| crystal | space group | case | theory | remark | result |
|---|---|---|---|---|---|
| Hf2PtSe3Te3 | No. 8 | - | r²SCAN+D3(BJ) | - | average volume per atom 26.8 A^3/atom |
| Al3La2Zn5 | No. 115 | neutral vacancy on the Al sublattice (5-fold site), 30-atom cell | HSE06 | - | electronic DOS in a window of about ±0.4 eV centered on the Fermi energy 0.414 states/eV per atom |
| Mg6Pd2Zn | No. 164 | (11-20) facet, 6.9 Å film | rev-vdW-DF2 | - | work function Φ 3.93 eV |
| K5CoSeO2 | P4/mmm | neutral O vacancy, 36-atom cell | HSE06 | - | net spin magnetic moment per cell 8 μB; maximum atom-resolved spin moment 2.331 μB |
| F6GaNb | No. 149 | substitutional W impurity at the Nb site, 1 in 6 | r2SCAN | doubtful: it includes the strain energy of another functional's geometry | substitution energy 4.13 eV |
| PtSe6Sn2 | No. 148 | sheet, 1 layer | r²SCAN+rVV10 | - | electron affinity (EA) 4.65 eV |
| BiSbSe5Sn2 | No. 8 | (010) facet, 5.8 Å film | r2SCAN | - | electron affinity (EA) 3.47 eV |
| BaCl6InLi | No. 149 | - | PBEsol | without LO-TO splitting | top zone-centre optical mode 275 cm^-1 |